DFT results

The reaction O-SiMe2(NMe2)* + H2O2 → O-SiMe(NMe2)(OMe)* + H2O (oxidant's insertion; following O-H* + SiMe2(NMe2)2 → O-SiMe2(NMe2)* + HNMe2; the grafted Si is bonded to one O of the surface) on OH-terminated α-cristobalite SiO₂(101), 4.9 single SiOH/nm² (1.63 nm² supercell) was studied in r²SCAN+rVV10, where its d_Si-O (new bond, final state) equals 1.63 angstrom and its d_C-O (new bond, final state) equals 1.42 angstrom.